Calculated properties

HISS run on substitutional fluorine impurity (F_O) in amorphous InGaZnO4 prepared by melt quenching at 270 K/ps, at an O site with original bond lengths of 1.89, 1.95 and 2.10 Å (Zn–O) and 2.17 Å (In–O) (remark: a learned potential made the glass; not checked against measurements; one site in one model) finished: Fermi level, counted upwards from the conduction band minimum, at which the ion takes two electrons and parts into a neutral O vacancy and a distant ion (charge +1) = 0.23 eV